With a constant relaxation time in r2SCAN with spin-orbit coupling, we obtain for Y2SiCl2 (R-3m) (temperature: 600, doping: 20) an n-type Seebeck coefficient S (CRTA, n = 10²⁰ cm⁻³, T = 600 K) of -240 uV/K and a thermopower at 600 K for hole doping of 10²⁰ cm⁻³ within the constant scattering time approximation of 257 uV/K.
Calculations on LiH (Fm-3m) (temperature: 600, bands: hse06, doping: 20) with Boltzmann transport at a constant relaxation time (r2SCAN's bands fitted to HSE06's, with spin-orbit coupling) yield an n-type Seebeck coefficient S (CRTA, n = 10²⁰ cm⁻³, T = 600 K) of -196 uV/K, an electron m*_cond at n = 10²⁰ cm⁻³ and 600 K of 0.31 m_e, a complexity factor Nv*K* at an electron doping level of 10²⁰ cm⁻³ and T = 600 K of 5.8, a maximum n-type power factor at 600 K (τ = 10 fs) of 38.4 μW/(cm K²), a peak thermoelectric power factor (PF) for electrons along the most favorable axis at 600 K with a constant relaxation time of 10 fs of 38.4 μW/(cm K²) and a best-to-worst-axis S²σ ratio at 600 K, at the electron concentration that maximises the best-axis S²σ of 1.0.